First-principles data

one Cr atom on free-standing graphene with a divacancy rebuilt as three pentagons and three heptagons by r2SCAN+rVV10 (remark: this method missed its lab check) -> E_sheet + E_free atom − E_sheet+atom at the most stable site 1.68 eV, penetration transition-state energy vs. free atom 1.58 eV, most favorable site energy measured from bulk chromium 2.07 eV, energy at the through-sheet saddle point with respect to bulk chromium 5.33 eV, energy relative to an adatom on the pristine sheet at its deepest site -1.26 eV, energy at the top of the pass-through path measured from the adatom state on the pristine monolayer 2.00 eV
intermediate species in the vapor-phase ligand exchange of BCl3 with BH3 producing BHCl2 and BH2Cl, singlet state, after bond formation but before bond cleavage by ωB97M-V//ωB97X-D3(BJ) (remark: not checked against measurements) -> ΔH_298 with respect to the isolated reactants -38.1 kJ mol⁻¹
Mo(110)-(2×1) with 0.5 ML of O in threefold hollow sites, Cl atom (bonded to 3 Mo of the surface) of the adsorbed product of the step HfCl4 → HfCl3* + Cl*, at a coverage of 0.89/nm² by r2SCAN on r2SCAN+rVV10 geometries (remark: the product may have lower forms) -> Cl Bader charge (ground state) -0.54 e, Q_Bader of Cl (final state, incl. core-hole charge) -0.03 e, Bader electrons gained by the adsorbate upon core-hole creation (overestimates the charge transfer) 0.53
bare (111)-oriented iridium surface, ordered monolayer of the phosphonic acid C12H27O3P (R-PO(OH)2 → RPO3H* + ½ H2, R = dodecyl), 5.24 molecules per square nanometre, with 1 in the computational cell by rev-vdW-DF2 (remark: not checked against measurements) -> surface work function prior to functionalisation 5.79 eV
aqueous cleavage of the Si-O bond of Si(OH)-O at a corner of the prism Si6O9, on the edge between its two triangles, whose other corners bear H (a cluster model of SiO2) by water (helped by H3PO4), 3 additional explicit water molecules, 1 M etchant, associative mechanism by ωB97M-V/C-PCM//B3LYP-D4 (remark: this method missed its lab check; the change with temperature is unreliable) -> decadic logarithm of the Eyring–Polanyi rate per bond in s⁻¹ at 80 °C with etchant at 1 mol dm⁻³ -5.1, decadic logarithm of the Eyring–Polanyi rate per bond in s⁻¹ at 160 °C with etchant at 1 mol dm⁻³ -4.0
beta-silicon nitride, N-site vacancy (VN), charge -2, spin 1/2, on the N site with 3 Si at a mean 1.74 Å, about Cs symmetry, nucleus: Si with 4 N at 1.70 to 1.75 Å, 3.23 Å from the atom with the most spin by DD-PBE0 on HSE06 geometries -> ∫(ρ↑ − ρ↓) dV over the atom's Voronoi cell 0.018 electrons
interstitial O2 molecule in amorphous In-Ga-Zn oxide (In:Ga:Zn = 1:1:2), defect charge 0, O2 in the triplet state, with no O–metal bonding by r2SCAN meta-GGA (remark: a learned potential made the glass) -> d(O–O) 1.209 angstrom, ω_max of the defect (harmonic, host fixed) 1558 cm⁻¹, mean Bader atomic charge QB of the specified O atoms -0.04 e
bare NiSi(010), in the setting Pnma, whose b is the shortest axis, surface Ni atom (bonded to 5 Si, and to Cl of the adsorbate; level with the adsorbate-free surface's top heavy atom) beside reacted MoCl5 (split into Cl4Mo (on Ni and Si) and Cl (on Si)), coverage 0.89 per nm² by r2SCAN+rVV10 (remark: the thin slab distorts; the surface is metastable, as it has a lower form; other products may be lower) -> d_min(Ni–Si) 2.32 angstrom, longest Ni–Si bond length 2.52 angstrom, Ni–Cl bond length to the adsorbate 2.53 angstrom
Cu(100) surface carrying 15.8 adsorbed oxygen atoms per nm², with no termination before adsorption, reaction 1/2 O2(g) → O(surface), simulation cell with a 1.01 nm² cross-section parallel to the surface by rev-vdW-DF2//r2SCAN+rVV10 (remark: r2SCAN+rVV10 missed its lab check; a rebuilt layer, which a real surface needn't reach; r2SCAN+rVV10's magnetism here may be an artefact) -> coverage-averaged reaction energy, 0 → this coverage -1.43 eV, mean energy change of the reaction on going from 11.8 nm⁻² to this coverage -1.07 eV
hydroxylated monoclinic ZrO2(-111), with 4.5 bridging OH per nm², carrying the product of MoCl5 → MoCl4* + Cl*, reaction MoCl4* + H2 → MoHCl3* + HCl, cell footprint 1.33 nm² by optB88-vdW//r2SCAN+rVV10 (remark: not checked against measurements; an unconfirmed saddle; the precursor's own reaction is doubtful; the reference surface relaxed to a lower form) -> activation energy Ea referenced to the adsorbed state 1.43 eV, energy of the transition state with respect to the separated reactants 1.29 eV
Mg-doped wurtzite ZnO with Mg on 66.7% of cation sites, (0001) film, εxx = εyy = -1%, single SQS cell (Mg32Zn16O48) by DFT-LDA (remark: not checked against measurements) -> longitudinal wave velocity along the c axis at constant electric displacement 7.59 km/s
Ni(iPr-amd)2 adsorbed on Al/Ni-terminated NiAl(110) precovered with 0.6 iPr-amd per nm², 1.64 nm² cell, iPr-amd: N,N'-diisopropylacetamidinate by rev-vdW-DF2 -> net QTAIM charge on the adsorbate 0.02 e, adsorption-induced work function change -0.44 eV, highest harmonic vibrational frequency of the adsorbate 3056 cm⁻¹
gas-phase reaction PPh3 → PPh2 + Ph by ωB97M(2)//PBE0-D3(BJ) (remark: not checked against measurements) -> BDE at 298 K 350.0 kJ mol⁻¹
tantalum iridium telluride (space group Pmn21), r2SCAN-relaxed structure, a < b < c by DFT (PBEsol) (remark: without dispersion, so weakly bound layers or chains may lie too far apart; its Fermi surface is small, so slight doping could change this greatly) -> areal ballistic conductance for transport normal to the (111) plane 0.0734 ×10¹⁵ S/m²
niobium (space group Im-3m), Mo on a lattice site (MoNb) by r2SCAN meta-GGA -> QTAIM atomic charge q(Mo) -0.75 e, atomic magnetic moment of molybdenum 0.0 Bohr magnetons, relaxation volume -2.7 Å^3, minimum Mo-Nb distance 2.81 angstrom
single Ir adatom at a close-packed step of W(110) by RPBE (remark: the same calculation in r2SCAN+rVV10 missed its lab check on barriers) -> energy barrier for adatom hops across the upper terrace 0.905 eV, ledge diffusion barrier, hopping at the foot of the step 0.635 eV, step-descent barrier by hopping, from the upper step edge 1.064 eV, Ehrlich–Schwoebel barrier for hopping (step-descent saddle energy minus terrace saddle energy) 0.375 eV, exchange barrier for interlayer transport down the step, measured from the upper-edge site 1.413 eV, ΔEES for the exchange mechanism, ETS(descent) − ETS(terrace) 0.724 eV
rock salt magnesium oxide, S at the O position (SO), net spin moment: 0 μB for charge +4, 1 μB for charge +3 by DD-r2SCAN (remark: a lower electronic state was found; one charge is never the lowest (negative U); an unsure charge correction; such values missed their lab check) -> vertical transition energy for radiative electron capture, initial charge state +4 3.05 eV, vertical optical transition energy for hole ionization at q = +4 5.57 eV
Ba-doped rutile TiO2 with 1 Ba replacing Ti and 1 O vacancy per 16 formula units, most stable configuration found, cell and ions fully relaxed, P1 symmetry, ideal rutile axes (a ≤ b) by DFT (PBEsol) (remark: the same calculation in PBEsol on the r2SCAN+rVV10 structure missed its lab check; the rutile cell is partly reconstructed; the rutile cell can't hold a distortion that may lower it) -> optical relative permittivity parallel to a 6.25, ε^∞_bb 6.37, c-axis electronic dielectric constant 7.19
gas-phase reaction HfCp2Cl2 + Si(OH)(NH2)3 → Hf(OSi(NH2)3)CpCl2 + CpH, second reactant: a molecular model of a silanol on nitride; surface modeled: silicon nitride by ωB97M-V//ωB97X-D3(BJ) (remark: not checked against measurements) -> reaction enthalpy ΔHr (298 K) -19.1 kJ mol⁻¹, Gibbs free energy of reaction at 100 °C and 1 bar -20.5 kJ mol⁻¹, Gibbs free energy of reaction at 200 °C and 1 bar -19.6 kJ mol⁻¹, Gibbs free energy of reaction at 300 °C and 1 bar -18.5 kJ mol⁻¹, Gibbs free energy of reaction at 400 °C and 1 bar -17.0 kJ mol⁻¹
wurtzite aluminum nitride (space group P63mc), Y–vacancy complex (YAl–VAl), net magnetization 2 μB (q = +1), 3 μB (q = 0), metastable geometry for q = 0 by HISS (remark: the same atoms are lower as another defect; a lower electronic state was found; such values missed their lab check) -> ΔE_rel at q = +1, initial geometry q = 0 1.31 eV, Huang-Rhys parameter for charge state +1, from the relaxed geometry of charge state 0 27, effective phonon frequency ħΩ for charge state +1 in the +1/0 configuration coordinate diagram 45 meV, ΔE_rel at q = 0, initial geometry q = +1 1.29 eV, Huang-Rhys parameter for charge state 0, from the relaxed geometry of charge state +1 25, effective phonon frequency ħΩ for charge state 0 in the +1/0 configuration coordinate diagram 47 meV
gaseous Ti(C5Me5)(OMe), name: methoxo(pentamethylcyclopentadienyl)titanium by binary-encounter-Bethe (BEB) theory on Hartree-Fock orbitals with an ωB97M-V threshold (remark: not checked against measurements; Hartree-Fock's electronic state may differ from DFT's) -> electron-impact TICS at 8 eV 0.368 Å², electron-impact TICS at 10 eV 1.41 Å², electron-impact TICS at 12 eV 2.63 Å², electron-impact TICS at 15 eV 5.09 Å², electron-impact TICS at 20 eV 11.7 Å², electron-impact TICS at 30 eV 21.6 Å²
gas-phase electron-impact dissociative ionization InCl3(NH3) + e⁻ → Cl⁺ + InCl2(NH3) + 2e⁻ by B2GP-PLYP-D3(BJ)//ωB97X-D3(BJ) (remark: not checked against measurements) -> Eth (thermochemical, 0 K) 16.86 eV
near-interface Si dangling bond with two Si neighbours and one O neighbour in Al:HfO2/SiO2/Si(001), top interface SiO2/Si(001), no. 1, 0.6 Å on the Si side by HSE06 hybrid DFT (remark: one site in one model; this method missed its lab check) -> A_iso(29Si) of the atom with the highest spin population, q = 0 -475.8 MHz
amorphous InGaZnO4 of low density (5.53 g/cm³), Zn atom (neighbours O at 1.94, 2.15 and 2.26 Å; H at 1.62 Å; nearest metal Zn at 2.80 Å; 1.34 Å from the defect) at an O vacancy holding one H (charge 0; as H on metal; the missing O was bonded to 1 In and 2 Zn; nearest metals Zn at 1.3 Å, Zn at 2.1 Å, In at 2.1 Å, Ga at 3.1 Å and Zn at 3.7 Å) by HSE06 on r2SCAN geometries (remark: not checked against measurements; a learned potential made the glass; it may ionize in a larger cell; the isotropic part lacks core polarization; this form is never the stable one in HSE06) -> ⁶⁷Zn isotropic hf coupling 76.7 MHz, ⁶⁷Zn hyperfine principal value (smallest in magnitude) 68.6 MHz, intermediate-magnitude ⁶⁷Zn A-tensor principal component 72.5 MHz, principal value of A(⁶⁷Zn) with the largest magnitude 88.9 MHz